When intermetallic Ti2W3 (space group Fmmm, #69) (ε_biax = -0.75% in the (010) plane) is calculated with EAM (force field), the energy relative to the unstrained structure is 2.391 meV atom⁻¹ and the half-trace of the in-plane stress tensor (compression negative) is -3.130 GPa.
When Y2Sc3N5 (space group R-3m) (-1.5% biaxial strain in the (0001) plane) is calculated with PET-OMat-S (machine-learned potential), the energy relative to the unstrained structure is 7.581 meV atom⁻¹ and the half-trace of the in-plane stress tensor (compression negative) is -6.457 GPa.
We ran PBE+D3(BJ) on HfZrCl8 (space group P2) (+1.5% biaxial strain in the (001) plane) and found that its energy relative to the unstrained structure is 0.808 meV atom⁻¹ and its half-trace of the in-plane stress tensor (compression negative) is 0.462 GPa.
When zirconium titanium palladium silicide (Zr2TiPdSi4) (space group Pm, #6) (ε_biax = -1.2% in the (001) plane) is calculated with PET-MAD-S 1.6 (machine-learned potential), the energy relative to the unstrained structure is 3.497 meV atom⁻¹ and the half-trace of the in-plane stress tensor (compression negative) is -2.755 GPa.
We ran DFT-LDA on indium aluminum oxide (InAlO3) (space group R3m, #160) (under uniaxial strain of +1.6% in the [0001] direction) and found that its energy relative to the unstrained structure is 2.286 meV atom⁻¹ and its tension-positive uniaxial stress is 4.311 GPa.
We ran DFT (PBEsol) on t-zirconium(IV) oxide (under uniaxial strain of -1.5% in the [001] direction) and found that its energy relative to the unstrained structure is 2.637 meV atom⁻¹ and its tension-positive uniaxial stress is -4.851 GPa.
We ran MACE-MPA-0 (machine-learned potential) on Sr2CsAsCl2 (space group P-6m2, #187) (strained +1.5% in shear between [0001] and [1-100]) and found that its energy relative to the unstrained structure is 0.188 meV atom⁻¹ and its σ_shear is 0.113 GPa.
We ran r²SCAN+D3(BJ) on titanium molybdenum sulfide (TiMo3S8) (space group P-6m2, #187) (ε_biax = -2% in the (0001) plane) and found that its energy relative to the unstrained structure is 13.21 meV atom⁻¹ and its half-trace of the in-plane stress tensor (compression negative) is -5.835 GPa.
We ran MACE-MPA-0+D3(BJ) (machine-learned potential) on yttrium scandium aluminum nitride (YSc2Al2N5) (space group R3m, #160) (ε_biax = +0.75% in the (10-10) plane) and found that its energy relative to the unstrained structure is 1.560 meV atom⁻¹ and its half-trace of the in-plane stress tensor (compression negative) is 3.071 GPa.
When a sheet of CoCl2 (+2.4% biaxial strain in its plane) is calculated with PET-OMat-S (machine-learned potential), the energy relative to the unstrained structure is 6.839 meV atom⁻¹ and the mean normal membrane stress (tension positive) is 1.257 N/m.
When Ge2SiN4 (space group R3m, #160) (ε_biax = -1.5% in the (0001) plane) is calculated with DFT (PBE) (remark: doubtful), the energy relative to the unstrained structure is 8.870 meV atom⁻¹.
We ran DFT (PBEsol) on GeSnO4 (space group Cmmm, #65) (under uniaxial strain of -3% in the [010] direction) and found that its energy relative to the unstrained structure is 13.66 meV atom⁻¹ and its tension-positive uniaxial stress is -13.50 GPa.
We ran PET-OMat-S (machine-learned potential) on HfZr3O8 (space group P-4m2) (-1.5% biaxial strain in the (001) plane) and found that its energy relative to the unstrained structure is 8.933 meV atom⁻¹ and its half-trace of the in-plane stress tensor (compression negative) is -8.453 GPa.
When GeSc2TeS3 (space group Imm2, #44) (ε_biax = +2.4% in the (001) plane) is calculated with PET-OMat-S (machine-learned potential), the energy relative to the unstrained structure is 9.953 meV atom⁻¹ and the half-trace of the in-plane stress tensor (compression negative) is 2.740 GPa.
We ran r²SCAN0 on CaMgCl4 (space group C2/m) (+1% uniaxial strain along [010]) (remark: doubtful: it includes the strain energy of another functional's geometry) and found that its energy relative to the unstrained structure is 0.044 meV atom⁻¹.
When BaAl2B2O7 (space group R32) (+3% biaxial strain in the (0001) plane) is calculated with DFT (PBEsol), the energy relative to the unstrained structure is 14.08 meV atom⁻¹ and the half-trace of the in-plane stress tensor (compression negative) is 5.378 GPa.
When Cs2PNO6 (space group Pm, #6) (ε_biax = +2% in the (100) plane, all other strains zero) is calculated with PET-MAD-S 1.6 (machine-learned potential) (remark: doubtful: it relaxed to a cell whose proportions differ from the given one's by over 8%), the energy relative to the unstrained structure is 1.405 meV atom⁻¹ and the half-trace of the in-plane stress tensor (compression negative) is 0.501 GPa.
When h-boron nitride (ε_biax = +3% in the (0001) plane, all other strains zero) is calculated with rev-vdW-DF2, the energy relative to the unstrained structure is 49.79 meV atom⁻¹ and the half-trace of the in-plane stress tensor (compression negative) is 28.11 GPa.
We ran DFT (PBE) on magnesium silver phosphide (MgAgP) (space group Pnma, #62) (ε_biax = -1.5% in the (001) plane) and found that its energy relative to the unstrained structure is 2.472 meV atom⁻¹ and its half-trace of the in-plane stress tensor (compression negative) is -1.510 GPa.
We ran DFT (PBEsol) on gamma-aluminum trihydride (ε_biax = -4.5% in the (010) plane) and found that its energy relative to the unstrained structure is 11.89 meV atom⁻¹ and its half-trace of the in-plane stress tensor (compression negative) is -4.611 GPa.
When hafnium zirconium nitride (Hf3ZrN4) (space group C2/m, #12) (ε_biax = -2% in the (010) plane) is calculated with MACE-MPA-0 (machine-learned potential), the energy relative to the unstrained structure is 14.47 meV atom⁻¹ and the half-trace of the in-plane stress tensor (compression negative) is -10.21 GPa.
We ran DFT (PBEsol) on Zn4Hg4S5Se3 (space group Cm, #8) (under uniaxial strain of +3% in the [100] direction) and found that its energy relative to the unstrained structure is 4.197 meV atom⁻¹ and its tension-positive uniaxial stress is 1.992 GPa.
We ran PET-MAD-S 1.6 (machine-learned potential) on cadmium mercury sulfide (CdHgS2) (space group R3m, #160) (under uniaxial strain of +1% in the [11-20] direction) and found that its energy relative to the unstrained structure is 0.301 meV atom⁻¹ and its tension-positive uniaxial stress is 0.374 GPa.
When hexagonal lanthanum sesquioxide (ε_biax = -2% in the (0001) plane) is calculated with PET-MAD-S 1.6+D3(BJ) (machine-learned potential), the energy relative to the unstrained structure is 9.870 meV atom⁻¹ and the half-trace of the in-plane stress tensor (compression negative) is -5.157 GPa.
We ran PET-OMat-S (machine-learned potential) on BIT (space group C2/m, #12) (ε_biax = +1.6% in the (001) plane, all other strains zero) and found that its energy relative to the unstrained structure is 4.427 meV atom⁻¹ and its half-trace of the in-plane stress tensor (compression negative) is 3.085 GPa.
We ran PBE+D3 on indium(II) telluride (space group C2/m, #12) (ε_biax = -1.5% in the (001) plane) (remark: doubtful: it relaxed to a cell whose proportions differ from the given one's by over 8%) and found that its energy relative to the unstrained structure is 2.133 meV atom⁻¹ and its half-trace of the in-plane stress tensor (compression negative) is -0.697 GPa.
When HgZnTe2 (space group P3m1) (+0.5% uniaxial strain along [0001]) is calculated with DFT-LDA, the energy relative to the unstrained structure is 0.137 meV atom⁻¹ and the tension-positive uniaxial stress is 0.383 GPa.
We ran DFT (PBE) on barium hafnium tantalum oxide (Ba2HfTaO6) (space group P4/mmm, #123) (under uniaxial strain of -1.2% in the [001] direction) and found that its energy relative to the unstrained structure is 2.065 meV atom⁻¹ and its tension-positive uniaxial stress is -3.794 GPa.
We ran MEAM (force field) on MnFeNi6 (space group P4/mmm) (+2% uniaxial strain along [001]) and found that its energy relative to the unstrained structure is 1.956 meV atom⁻¹ and its tension-positive uniaxial stress is 2.789 GPa.
We ran PET-OMAD-S (machine-learned potential) on Ti2SiGe (space group C2/m, #12) (strained +5.4% in shear between [001] and [010]) and found that its energy relative to the unstrained structure is 8.650 meV atom⁻¹ and its σ_shear is 3.521 GPa.
We ran vdW-DF-cx on potassium palladium carbide (K2PdC2) (space group P-3m1, #164) (under uniaxial strain of +2.4% in the [0001] direction) and found that its energy relative to the unstrained structure is 10.54 meV atom⁻¹ and its tension-positive uniaxial stress is 5.616 GPa.
When Cd2ZnSSe2 (space group Cm) (+2% biaxial strain in the (100) plane) is calculated with DFT (PBEsol), the energy relative to the unstrained structure is 4.481 meV atom⁻¹ and the half-trace of the in-plane stress tensor (compression negative) is 1.488 GPa.